| crystal | case | method | remark | ¹⁷O isotropic hyperfine coupling constant [MHz] | ¹⁷O hyperfine tensor eigenvalue closest to zero [MHz] | intermediate-magnitude ¹⁷O A-tensor principal component [MHz] | ¹⁷O hyperfine principal value (largest in magnitude) [MHz] |
|---|---|---|---|---|---|---|---|
| a-InGaZnO4 | O atom (neighbours Ga at 1.81 Å (which has 4 O), Zn at 1.95 Å (4 O), In at 2.06 Å (4 O); 2.67 Å from the defect) at an O vacancy (charge +1; the missing O was bonded to 2 In and 1 Zn; nearest metals In at 1.9 Å, In at 1.9 Å, Zn at 2.9 Å, Zn at 3.4 Å and Ga at 3.6 Å) | r2SCAN | not checked against measurements; a learned potential made the glass; this form is never the stable one in HSE06 | -41.9 | -28.7 | -28.8 | -68.3 |
| non-crystalline Ga-Zn oxide of metal composition Ga:Zn = 5:1 | O atom (neighbours Ga at 1.83 Å (which has 3 O), Ga at 1.87 Å (4 O), Zn at 1.89 Å (4 O); 3.31 Å from the defect) at an O vacancy (charge +1; the missing O was bonded to 3 Ga and 1 Zn; nearest metals Ga at 1.6 Å, Zn at 2.2 Å, Ga at 2.5 Å, Ga at 2.5 Å and Ga at 3.2 Å) | HSE06 on r2SCAN geometries | not checked against measurements; a learned potential made the glass; this form is never the stable one in HSE06 | -49.6 | -38.3 | -38.7 | -71.9 |
| non-crystalline Ga-Zn oxide of metal composition Ga:Zn = 2:1 | O atom (neighbours Ga at 1.82 Å (which has 3 O), Zn at 1.89 Å (4 O), Ga at 1.95 Å (5 O); 3.1 Å from the defect) at an O vacancy holding one H (charge 0; as H on metal; the missing O was bonded to 3 Ga; nearest metals Ga at 1.7 Å, Ga at 1.7 Å, Ga at 2.0 Å, Ga at 3.3 Å and Zn at 3.4 Å) | LAK on r2SCAN geometries | not checked against measurements; a learned potential made the glass; this form is never the stable one in HSE06 | -65.1 | -49.8 | -50.3 | -95.3 |
| non-crystalline In-Zn oxide of metal composition In:Zn = 1:2 | O atom (neighbours Zn at 1.90 Å (which has 4 O), Zn at 1.98 Å (3 O), Zn at 2.01 Å (4 O), In at 2.36 Å (6 O); 3.77 Å from the defect) at an O vacancy holding one H (charge 0; as H on metal; the missing O was bonded to 1 In and 3 Zn; nearest metals Zn at 2.0 Å, Zn at 2.2 Å, Zn at 2.3 Å, In at 2.4 Å and Zn at 2.7 Å) | LAK on r2SCAN geometries | not checked against measurements; a learned potential made the glass; it may ionize in a larger cell; this form is never the stable one in HSE06 | -58.6 | -46.5 | -46.7 | -82.7 |
| amorphous 1:2:1 indium-gallium-zinc oxide | O atom (neighbours Ga at 1.81 Å (which has 4 O), Zn at 1.90 Å (3 O), In at 2.04 Å (5 O); 3.02 Å from the defect) at an O vacancy (charge +1; the missing O was bonded to 1 Ga and 3 Zn; nearest metals Zn at 1.8 Å, Zn at 1.8 Å, Zn at 2.1 Å, Ga at 2.7 Å and In at 3.5 Å) | LAK on r2SCAN geometries | not checked against measurements; a learned potential made the glass; it may ionize in a larger cell; this form is never the stable one in HSE06 | -67.7 | -61.7 | -62.0 | -79.3 |
| amorphous Ga-Zn oxide (Ga:Zn = 1:5) | O atom (neighbours Ga at 1.85 Å (which has 3 O), Zn at 1.97 Å (4 O), Zn at 2.03 Å (4 O), Zn at 2.20 Å (5 O); 2.97 Å from the defect) at an O vacancy (charge +1; the missing O was bonded to 1 Ga and 3 Zn; nearest metals Ga at 1.5 Å, Zn at 1.9 Å, Zn at 2.2 Å, Zn at 2.3 Å and Zn at 3.4 Å) | r2SCAN | not checked against measurements; a learned potential made the glass; this form is never the stable one in HSE06 | -24.4 | -9.7 | -10.0 | -53.6 |
| amorphous 2:1:2 indium-gallium-zinc oxide | O atom (neighbours Ga at 1.91 Å (which has 3 O), Ga at 1.92 Å (4 O), Zn at 2.05 Å (6 O), Zn at 2.06 Å (4 O); 3.07 Å from the defect) at an O vacancy holding one H (charge 0; as H on metal; the missing O was bonded to 3 In and 1 Ga; nearest metals Ga at 1.8 Å, In at 2.4 Å, In at 2.5 Å, In at 2.6 Å and Ga at 3.4 Å) | r2SCAN | not checked against measurements; a learned potential made the glass; it may ionize in a larger cell; this form is never the stable one in HSE06 | -48.2 | -39.0 | -39.1 | -66.5 |
| amorphous 5:1:6 indium-gallium-zinc oxide | O atom (neighbours Zn at 1.94 Å (which has 4 O), In at 2.05 Å (3 O), In at 2.11 Å (5 O); 3.86 Å from the defect) at an O vacancy (charge +1; the missing O was bonded to 1 In and 3 Zn; nearest metals In at 2.0 Å, Zn at 2.4 Å, Zn at 2.5 Å, Zn at 2.7 Å and Zn at 3.7 Å) | LAK on r2SCAN geometries | not checked against measurements; a learned potential made the glass; this form is never the stable one in HSE06 | -30.0 | -20.9 | -21.2 | -47.9 |
| amorphous Ga2O3 | O atom (neighbours Ga at 1.84 Å (which has 3 O), Ga at 1.91 Å (5 O), Ga at 1.92 Å (4 O); 2.51 Å from the defect) at an O vacancy (charge +1; the missing O was bonded to 3 Ga; nearest metals Ga at 1.7 Å, Ga at 1.9 Å, Ga at 2.1 Å, Ga at 3.0 Å and Ga at 3.5 Å) | LAK on r2SCAN geometries | not checked against measurements; a learned potential made the glass; this form is never the stable one in HSE06 | -61.3 | -52.0 | -52.3 | -79.8 |
| amorphous 1:4:1 indium-gallium-zinc oxide | O atom (neighbours Ga at 1.81 Å (which has 3 O), Ga at 1.93 Å (5 O), Zn at 2.07 Å (5 O), Ga at 2.28 Å (5 O); 3.01 Å from the defect) at an O vacancy (charge +1; the missing O was bonded to 2 Ga and 1 Zn; nearest metals Ga at 1.8 Å, Ga at 1.9 Å, Zn at 2.2 Å, Zn at 3.6 Å and Zn at 3.7 Å) | r2SCAN | not checked against measurements; a learned potential made the glass; this form is never the stable one in HSE06 | -22.5 | -12.5 | -12.6 | -42.5 |
| amorphous In-Ga-Zn oxide (In:Ga:Zn = 1:3:6) | O atom (neighbours Ga at 1.81 Å (which has 3 O), Ga at 1.86 Å (5 O), Zn at 2.00 Å (4 O); 3.15 Å from the defect) at an O vacancy (charge +1; the missing O was bonded to 2 Ga and 1 Zn; nearest metals Ga at 1.6 Å, Ga at 1.8 Å, Zn at 2.5 Å, Ga at 3.4 Å and Zn at 3.5 Å) | r2SCAN | not checked against measurements; a learned potential made the glass; this form is never the stable one in HSE06 | -16.0 | -3.2 | -3.3 | -41.4 |
| amorphous Ga-Zn oxide (Ga:Zn = 1:1) | O atom (neighbours Ga at 1.82 Å (which has 4 O), Zn at 1.88 Å (4 O), Zn at 1.93 Å (4 O); 2.53 Å from the defect) at an O vacancy holding two H (charge +1; as two H on metals; the missing O was bonded to 2 Ga and 1 Zn; nearest metals Ga at 2.0 Å, Zn at 2.0 Å, Ga at 2.4 Å, Zn at 3.1 Å and Ga at 3.2 Å) | HSE06 on r2SCAN geometries | a learned potential made the glass; the structure isn't a minimum in HSE06; this form is never the stable one in HSE06 | -20.9 | -8.6 | -8.9 | -45.2 |